Calculated properties

FePd3Pt2 (space group P21/m) was studied in r2SCAN, where its Fe 3d orbital occupancy per atom equals 6.4, its occupied Fe 3d band centre relative to EF equals -3.79 eV, its Pd 4d orbital occupancy per atom equals 9.3, its occupied Pd 4d band centre relative to EF equals -2.79 eV, its Pt 5d orbital occupancy per atom equals 9.0 and its occupied Pt 5d band centre relative to EF equals -3.29 eV.